Computed values

Hf₂SnGeSi₂N₈ [Pm, No. 6] by MACE-MPA-0 (machine-learned potential) → formation enthalpy -0.8 eV atom⁻¹
MgPbO2 [P4/nmm], (100) surface, 9.6 Å film by PET-OMAD-S+D3(BJ) (machine-learned potential) → surface energy σ 1.1 J/m^2